First-principles data

Formula & Space group & Case & Functional & Remark & Result \\
\hline
V2AlBO8 & C2, monoclinic & - & r2SCAN & - & magnetic moment 0.00 μB/atom \\
CdBa3S4 & I-43m, cubic & - & PBE & - & magnetic moment 0.00 μB/atom \\
Pt2ScGe & Pnma, orthorhombic & - & r2SCAN & - & density 12.53 g/cm³; energy above competing phases 34 meV/atom; cohesive energy 5.83 eV/atom; states at Fermi level 0.33 per eV per atom \\
BiInCsSb & Pc, monoclinic & - & HSE06 & - & computed least direct gap 1.54 eV \\
NaIn4Br5 & Immm & - & G0W0 with the Wannier-Mott model (from r2SCAN) & estimated for the indirect exciton, with the direct one at 2.29 eV, and with the binding by the Wannier-Mott model & computed optical gap by G0W0 and the Bethe-Salpeter equation 1.68 eV \\
CuFe3O6 & R3 & transition: Curie & r2SCAN linear response & - & mean-field Curie temperature by linear response 1235 K; Curie-Weiss temperature by linear response -1014 K; magnon bandwidth by linear response 356 meV; spin-wave stiffness by linear response 1767 meV Å² \\
PdK2Te2 & Immm, orthorhombic & - & r2SCAN & - & magnetic moment 0.00 μB/atom \\
ZnCaOTe & P63mc, hexagonal & - & HSE06 & - & computed band gap 2.43 eV \\